First-principles data

pair of neutral Cs and Bi atoms in vacuum, most stable electronic state found / scalar-relativistic r²SCAN / E_HOMO at R = 1.5 Å -4.00 eV / E_HOMO at R = 1.6 Å -3.97 eV / E_HOMO at R = 1.8 Å -3.89 eV / E_HOMO at R = 2 Å -3.79 eV / E_HOMO at R = 2.2 Å -3.68 eV / E_HOMO at R = 2.4 Å -3.56 eV
β-Ga2O3 [C2/m], sulfur dopant on an oxygen site adjacent to a beryllium dopant on a gallium site (SO–BeGa), charge +3, at a 6-fold site of Ga and a 4-fold site of O, C1 but nearly Cs symmetry, local vibrational mode: the highest of 3 / r2SCAN (remark: the structure may be metastable in r2SCAN) / KE(O)/KE(mode) for O at 1.58 Å from defect S (higher ratio of 2 such atoms) 0.44 / proportion of the vibrational mode's kinetic energy localised on the sulfur of the defect 0.24 / fraction of the mode's kinetic energy on an O atom 1.58 Å from the defect's S (smaller fraction of 2 such atoms) 0.17 / proportion of the vibrational mode's kinetic energy localised on the beryllium of the defect 0.07 / fraction of the mode's kinetic energy on one O atom 1.58 Å from the defect Be atom 0.03
near-interfacial V_O in an amorphous Al2O3/InGaZnO4 bilayer, both layers amorphous, depth in a-Al2O3 = 2.0 Å, relative to interface 2 / TASK (remark: one site in one model; one charge is only metastable; a lower structure may be missing; the same calculation in HSE06 missed its lab check) / (+2/+1) charge transition level above the VBM of amorphous InGaZnO4 4.20 eV / (+2/0) charge transition level above the VBM of amorphous InGaZnO4 3.24 eV
clean cobalt (0001) surface, reaction EtOH → C2H5O* + H* (by C-H scission; EtOH = ethanol), surface cell area 0.84 nm², p = 10 Pa / transition-state theory on optB88-vdW//r²SCAN+rVV10 (remark: r2SCAN+rVV10 missed its lab check on sticking probabilities; assumes that the H is carried off) / base-10 logarithm of the per-site net rate in s⁻¹ at 150 °C, assuming no competing reactions -2.0 / base-10 logarithm of the per-site net rate in s⁻¹ at 250 °C, assuming no competing reactions -1.6 / base-10 logarithm of the per-site net rate in s⁻¹ at 350 °C, assuming no competing reactions -1.4 / base-10 logarithm of the per-site net rate in s⁻¹ at 450 °C, assuming no competing reactions -1.1
Al2O3 [R-3c], corundum-type, [10-1-1] tensile loading, remaining stresses kept at zero / r2SCAN / stiffness of the softest long-wavelength acoustic mode at a tensile strain of 8.8% 30.3 GPa
InGaZnO4 (amorphous, low density, 4.75 g/cm³), Zn atom (bonded to 4 O; 3.86 Å from the defect) at interstitial H (charge -1; as a hydroxyl; nearest metals Zn at 2.5 Å, In at 2.9 Å, Ga at 3.3 Å, Ga at 3.4 Å and Zn at 3.6 Å) / LAK on r²SCAN geometries (remark: such values missed their lab check; a learned potential made the glass; it may ionize in a larger cell; metals trap two of the electrons, and in HSE06 such forms are almost never as stable as charge +1) / C_Q(⁶⁷Zn) 10.5 MHz
perovskite SrTiO3 with 3 Sr replaced by Ba in a supercell of 4 formula units, lowest arrangement found, (111) film at +2% biaxial strain, space group Pm, pseudocubic axes a ≤ b ≤ c, single domain at 0 K and fixed strain / LDA (remark: the same calculation in r2SCAN+rVV10 missed its lab check; for one orientation of the dopants; the cell is polar, so this may be a frozen ferroelectric's response; omits the quantum motion that keeps real SrTiO3 non-polar) / mean zero-frequency dielectric permittivity ε(0) 64.2 / static k value in the film thickness direction 58.9 / ε_a(0) 54.8 / static relative permittivity along the b axis 68.9 / c-axis static dielectric constant 68.9
adsorbate-free Ir(111), Cl atom (in Cl2Si; bonded to Si, and to Ir of the surface) of reacted Si2Cl6 (split into Cl2Si (on Ir), Cl3Si (on Ir) and Cl (on Ir)), surface coverage 0.98 nm⁻² / r²SCAN on r²SCAN+rVV10 geometries (remark: other products may be lower) / ground-state partial charge on Cl from Bader analysis -0.63 e / final-state partial charge on Cl from Bader analysis, including the charge of the core hole -0.07 e / change in adsorbate Bader electron population from the ground state to the core-hole state (overestimates electron transfer) 0.82
dissociation of SiCl3I* into SiCl3* and I* on the Si-terminated HfSi(210) surface (lattice parameters b < c < a) / rev-vdW-DF2 (remark: this method missed its lab check; the barrier may be too low, as DFT didn't follow the whole path; it probably has a faster way to split) / TS energy vs. gas-phase reactant -2.02 eV
m-HfO2 (100) slab in vacuum (P21/c, 6 cation layers), 2 O adsorbed as peroxide per 27 Å² cell on each surface / r²SCAN+rVV10 (remark: not checked against measurements) / average bond length of 4-fold coordinated surface O 2.18 angstrom / mean QTAIM charge of surface O with 4 nearest-neighbour cations -1.34 e / mean bond length of peroxide O bound to 1 cation (at the surface) 1.96 Å / mean Bader charge of peroxide O bound to 1 cation (at the surface) -0.59 e / mean bond length of peroxide O bound to 2 cations (at the surface) 2.14 Å / mean Bader charge of peroxide O bound to 2 cations (at the surface) -0.65 e
reaction CuI* + Si(CH3)3* → Cu* + SiI(CH3)3* on Cu(111) / r²SCAN+rVV10//rev-vdW-DF2 (remark: this method puts whole depositions too far uphill) / reaction energy with each species adsorbed separately 1.00 eV
single W atom on freestanding pristine hexagonal bilayer SiO2 / RPBE on r²SCAN+rVV10 geometries (remark: the same calculation in r2SCAN+rVV10 missed its lab check; the top is a crossing of two electronic states) / saddle-point energy for permeation relative to the free atom 2.06 eV
NiSi [Pnma], (201) surface, outer planes as cut: Si/Ni/Si/Ni at depths of 0.0/0.4/0.5/0.6 Å, axes: 5.2 × 3.4 × 5.6 Å / RPBE//rev-vdW-DF2 (remark: not checked against measurements) / work function 4.62 eV [observed: NiSi (Pnma): work function 4.82 eV]
reaction Ni(CH3CH(CH3)NCHCHNC(CH3)CH3)(iPr-dad)* → Ni(iPr-dad)* + CH3CH(CH3)NCHCHNC(CH3)CH3* on Al/Ni-terminated NiAl(110), iPr-dad: 1,4-diisopropyl-1,4-diazabutadiene / optB88-vdW//rev-vdW-DF2 (remark: the same calculation in rev-vdW-DF2 missed its lab check; the barrier may be far too high, as the path may not begin at the reactant's lowest pose) / activation barrier relative to the adsorbed reactant 0.89 eV
adsorbed O atom on suspended monolayer SnS with the puckered, black-phosphorus-like structure / HSE06 (remark: not checked against measurements) / binding energy of the free neutral atom to the sheet (positive if bound) 3.69 eV
Ge(111) with a single hydrogen atom chemisorbed on each first-layer germanium atom, etch step (*Ge)SiI3 + I2(g) → *GeI + SiI4(g) (I2 breaking the last Si-Ge back bond), 1.25 nm² supercell / rev-vdW-DF2//r²SCAN+rVV10 (remark: not checked against measurements) / binding energy of the reactant to the surface (negative if bound) -0.58 eV / ΣE(isolated products) − ΣE(isolated reactants) -1.08 eV / E(adsorbed products) − E(separated reactants) -1.56 eV / desorption energy of the gas-phase product 0.48 eV
Sc3P [Pnma] / r²SCAN+rVV10//rev-vdW-DF2 (remark: not checked against measurements; counts from a magnetic state of an element, which rev-vdW-DF2 finds nonmagnetic) / E_f (from solid Sc and black phosphorus) -0.92 eV/atom
CoSi2-on-CoSi2(111) thermal ALD (Si-terminated starting surface, Co(CO)3(NO) pulse, then SiHCl3 pulse, then H2 pulse), doses: 10 Pa for 2 s then 100 Pa for 10 s then 100 Pa for 10 s, with 5 s purges / a mean-field microkinetic model on r²SCAN+rVV10//rev-vdW-DF2 (worse than guessing on published processes) (remark: this model missed its lab check; the model has no sink for the precursor's carbon, so any that stays limits growth; some by-products' volatility is assumed; no growth of CoSi2, with solid SiO2 favoured; that may be false, as this functional puts deposition too far uphill) / net Co growth per cycle at 100 °C 0.00 atoms/nm² / net Si growth per cycle at 100 °C 0.00 atoms/nm²
bare TiN(100), reaction Ru(C6H6)(chd) → Ru(chd)* + C6H6* (Ru(C6H6)(chd) = (benzene)(1,3-cyclohexadiene)ruthenium) at a full inhibitor layer of butanethiol (bound by BuSH → C4H9S* + ½ H2; 5.6 per nm²), 1.78 nm² cell, gas at 10 Pa / transition-state theory on optB88-vdW//r²SCAN+rVV10 (remark: not checked against measurements; from a constrained structure, not a true saddle; its electronic state is in doubt; the final products' energy is unknown; the inhibitors move aside, over an unknown barrier; the reference layer relaxed to a lower form; with estimated vibrations) / base-10 logarithm of the per-site net rate in s⁻¹ at 150 °C, assuming no competing reactions -71.3 / base-10 logarithm of the per-site net rate in s⁻¹ at 250 °C, assuming no competing reactions -57.8 / base-10 logarithm of the per-site net rate in s⁻¹ at 350 °C, assuming no competing reactions -48.7
gaseous Sb(NMe2), name: (dimethylamido)antimony / ωB97X-D3(BJ) (remark: a ground state's spin is unsure) / Hirshfeld partial charge on antimony 0.12 e / dimethylamido ligand charge (Hirshfeld) -0.12 e / Hirshfeld spin population on the Sb atom 1.72 / Hirshfeld ρ_spin(NMe₂) 0.29
gas-phase negative ion formation via e⁻ + SiHFBr2 → SiHBr2⁻ + F / B2GP-PLYP-D3(BJ)//ωB97X-D3(BJ) (remark: not checked against measurements) / thermochemical threshold at 0 K 3.96 eV
amorphous SiO2 with 4.1×10¹⁴ OH/cm², (benzene)(1,3-cyclohexadiene)ruthenium adsorbed on a full inhibitor layer of bis(dimethylamino)dimethylsilane (bound by SiMe2(NMe2)2 + H* → SiC4H12N* + C2H7N; 2.1 per nm²), 1.45 nm² surface unit cell / transition-state theory on rev-vdW-DF2//r²SCAN+rVV10 (remark: not checked against measurements; one patch of a glass that a learned potential made; the slab has a lower form; with estimated vibrations) / Arrhenius E_a for molecular desorption at 250 °C 0.58 eV / log10 k_des (k_des in s⁻¹) for desorption of the intact molecule at 150 °C 11.0 / log10 k_des (k_des in s⁻¹) for desorption of the intact molecule at 250 °C 12.3
hydrogenated amorphous silicon carbonitride (SiCN:H) with 39% H (modelled as Si36N22C28H54), one triplet O2 molecule, at one cell's lowest site, centred 2.79 Å from the nearest atom of the undisturbed glass, closest contact O to H 2.67 Å / PBE0-D3(BJ) on r²SCAN+rVV10 geometries (remark: not checked against measurements; the glass is a bond-switching model; the search can miss sites where the gas takes an electron or reacts) / energy of solution from the gas phase (negative if energetically favourable) -0.21 eV
diamond cubic Si, indium-vacancy complex (VSi–InSi), spin-polarized, total moment 1 μB at charge state 0 and 2 μB at charge state -1 / r2SCAN (remark: it has rearranged away from the named sites; the spin is unsure; such barriers missed their lab check, and real ones can be far lower) / classical electron-capture energy barrier from the crossing of the configuration-coordinate curves, initial charge 0 0.88 eV / Marcus barrier for electron capture in charge state 0 1.04 eV
amorphous mixed oxide of indium, gallium and zinc in the atomic proportions 1:4:1, O atom (bonded to 2 In and 1 Ga; 3.64 Å from the defect) at interstitial H (charge -1; as H on metal; nearest metals Ga at 1.5 Å, Zn at 1.7 Å, Ga at 2.9 Å, Ga at 3.3 Å and Ga at 3.4 Å) / r2SCAN (remark: such values missed their lab check; a learned potential made the glass; usually not the lowest form at this charge) / NQCC C_Q for ¹⁷O 4.74 MHz / EFG asymmetry parameter η 0.73
beta-Si3N4 [P63/m], oxygen dopant on a nitrogen site adjacent to a carbon dopant on a nitrogen site (ON–CN), global-minimum configuration found for each charge state / HSE06 (remark: the pair may not be bound; not checked against measurements) / relaxation volume for q = +1, E_F at the VBM 2.6 Å^3 / Ω_rel for q = +1 with E_F at the conduction-band minimum 4.8 Å^3
pair of neutral Si and Bi atoms in vacuum, lowest state found, E(AB) − E(A) − E(B) / scalar-relativistic PBE0 (remark: not checked against measurements) / interatomic potential at 0.25 Å 10795.7 eV / interatomic potential at 0.3 Å 6948.6 eV / interatomic potential at 0.35 Å 4704.5 eV / interatomic potential at 0.4 Å 3292.7 eV / interatomic potential at 0.45 Å 2355.1 eV / interatomic potential at 0.5 Å 1720.9 eV
NO* → N* + O* on Al/Rh-terminated RhAl(110) / r²SCAN+rVV10//rev-vdW-DF2 (remark: not checked against measurements) / reaction energy with each species adsorbed separately -2.47 eV
the aqueous cleavage of the Si-O bond of Si(OSiH3)2F-OSiH3 (a cluster model of SiO2) by HCl, 3 further explicit waters, etchant at 1 mol/L, its parts already together, associative path / ωB97M-V/C-PCM//B3LYP-D4 (remark: this method missed its lab check; the change with temperature is unreliable) / log10 of the pseudo-first-order Eyring rate constant per bond in s⁻¹ at 80 °C and 1 mol/L preassociated etchant -2.0
gaseous ZnEt2(OMe2), name: (dimethyl ether)diethylzinc / binary-encounter-Bethe (BEB) theory on Hartree-Fock orbitals with an ωB97M-V threshold (remark: not checked against measurements) / maximum total electron ionization cross section σ_max 21.5 Å² / electron energy E_max at peak ionization cross section 78 eV
4H-SiC(0001) with a full monolayer of hydrogen atop the surface silicon atoms, Mo atom (in ClMoO2; bonded to 2 O and Cl, and to Si of the surface) of the adsorbed product of the step Si-H* + MoO2Cl2 → Si-MoO2Cl* + HCl, surface coverage 1.02 nm⁻² / PBEsol ΔSCF on r²SCAN+rVV10 geometries (remark: not checked against measurements; the product may have lower forms; less sure, as electrons probably drifted into a level that the hole pulls down; less sure for a transition metal in a compound) / Mo 3d5/2 core-level shift (CLS) referenced to Mo with 2 O and 2 Cl neighbors in the free MoO2Cl2 molecule -2.92 eV
aqueous [Cr(C3H4N2)(H2O)5]³⁺, octahedral, quartet, ligand bound by 1 ring N, protonated at ring N; ligand, in any protonation state: imidazole / B3LYP-D4/C-PCM with no outer waters / largest harmonic wavenumber 3789 cm⁻¹